DFT results

r2SCAN meta-GGA predicts that cubic Mo1 Ru1 Si1 (space group F-43m, #216) (remark: without LO-TO splitting) has a highest phonon wavenumber at q = 0 (without LO–TO splitting) of 312 1/cm.

DFT (PBEsol) gives a two-dimensional crystal of Ge1 P1 Te2 Ti1 (-2% biaxial strain in its plane) (remark: without LO-TO splitting) a highest phonon wavenumber at q = 0 (without LO–TO splitting) of 309 1/cm.

PET-OMat-S (machine-learned potential) gives tetragonal Fe2 Ni5 Pt1 (space group P4/mmm, #123) (remark: without LO-TO splitting) a highest phonon wavenumber at q = 0 (without LO–TO splitting) of 267 1/cm.

PET-MAD-S 1.6 (machine-learned potential) gives rhombohedral C8 Ta4 W3 Zr1 (space group R3m, #160) (remark: without LO-TO splitting) a highest phonon wavenumber at q = 0 (without LO–TO splitting) of 671 1/cm.

DFT (PBEsol) predicts that cubic K2AgSbCl6 (at 2 GPa) (remark: without LO-TO splitting) has a highest phonon wavenumber at q = 0 (without LO–TO splitting) of 311 1/cm.

PBEsol+D3 predicts that orthorhombic Ga2 Ge1 Mg1 N4 (space group Pmm2, #25) (remark: without LO-TO splitting) has a highest phonon wavenumber at q = 0 (without LO–TO splitting) of 756 1/cm.

MACE-MPA-0 (machine-learned potential) gives orthorhombic Sn1 Te4 Ti1 (space group Imma, #74) (remark: without LO-TO splitting) a highest phonon wavenumber at q = 0 (without LO–TO splitting) of 215 1/cm.

PBE+D3(BJ) gives GaB3P4 (space group P-43m) (remark: without LO-TO splitting) a highest phonon wavenumber at q = 0 (without LO–TO splitting) of 711 1/cm.

PET-MAD-S 1.6 (machine-learned potential) gives tetragonal Al1 Hf1 (space group P4/mmm, #123) (remark: without LO-TO splitting) a highest phonon wavenumber at q = 0 (without LO–TO splitting) of 291 1/cm.

DFT (PBEsol) gives cubic titanium monocarbide (TiC) (space group Fm-3m, #225) (on the lattice of HfC) (remark: without LO-TO splitting) a highest phonon wavenumber at q = 0 (without LO–TO splitting) of 329 1/cm.

r2SCAN meta-GGA predicts that In3AlPAs3 (space group P3m1) (remark: without LO-TO splitting) has a highest phonon wavenumber at q = 0 (without LO–TO splitting) of 420 1/cm.

SevenNet-l3i5 (machine-learned potential) predicts that orthorhombic B1 C2 P1 (space group Pmm2, #25) (remark: doubtful: it relaxed to a cell whose proportions differ from the given one's by over 8%; without LO-TO splitting) has a highest phonon wavenumber at q = 0 (without LO–TO splitting) of 1032 1/cm.

MACE-MPA-0 (machine-learned potential) gives tetragonal Al1 Bi1 O6 Sr2 (space group P4/mmm, #123) (remark: without LO-TO splitting) a highest phonon wavenumber at q = 0 (without LO–TO splitting) of 725 1/cm.

Stillinger-Weber (force field) predicts that CdZnSeTe (space group Pmm2) (remark: without LO-TO splitting) has a highest phonon wavenumber at q = 0 (without LO–TO splitting) of 302 1/cm.

PET-MAD-S 1.6 (machine-learned potential) gives rhombohedral Hg5 S3 Se2 (space group R3m, #160) (remark: without LO-TO splitting) a highest phonon wavenumber at q = 0 (without LO–TO splitting) of 263 1/cm.

DFT (PBEsol) gives Mg2Pt3O8 (space group P63mc) (remark: without LO-TO splitting) a highest phonon wavenumber at q = 0 (without LO–TO splitting) of 659 1/cm.